Calculated properties

According to r²SCAN, the (10-11) face of hexagonal GaTaTiC (space group P6$_3$mc) (outermost layer a half layer of C, subsurface Ga and Ti) has a vacuum work function of 4.30 eV.
At the r²SCAN level, the (111) face of monoclinic InAu$_4$ (space group C2/m) (outermost layer InAu4, subsurface InAu4) shows a vacuum work function of 4.87 eV.
At the r²SCAN level, the (0001) face of rhombohedral GaHf$_2$C (space group R-3m) (outermost layer Hf, subsurface C) shows a vacuum work function of 4.70 eV.
At the r²SCAN level, the (101) face of tetragonal Zr$_3$Te (space group I-4) (outermost layer Zr, subsurface Zr and Zr) shows a vacuum work function of 3.30 eV.
According to r²SCAN, the (001) face of monoclinic Al$_6$CoFe$_5$ (space group P2/m) (outermost layer FeCoAl$_2$, subsurface 2 Al) has a vacuum work function of 4.55 eV.
At the r²SCAN level, the (001) face of orthorhombic MnSiON (space group Pca2$_1$) (outermost layer a half layer of O, subsurface MnN) shows a vacuum work function of 3.98 eV.
According to r²SCAN, the (10-10) face of hexagonal PdMnSi (space group P-62m) (outermost layer Mn, subsurface Si) has a vacuum work function of 4.44 eV.
At the r²SCAN level, the (001) face of tetragonal Ru$_3$Zr$_2$Sc (space group P4/mmm) (outermost layer Sc, subsurface Ru) shows a vacuum work function of 2.98 eV.